* Ta$_2$Mo$_2$Co$_{11}$Ni [Amm2, #38], -2.25% biaxial strain in the (001) plane: GGA-PBEsol cell volume per atom 11.0 Å^3/atom